Simulation summary

YZnAsO (space group R-3m), (11-20) surface, 3.9 Å film
functional: r2SCAN+D3(BJ)-ATM
valence band maximum below the vacuum level: 4.85 eV

TiCdTeO6 (space group P312), (11-20) facet, 7.7 Å thick film
functional: r2SCAN
valence band maximum below the vacuum level: 7.67 eV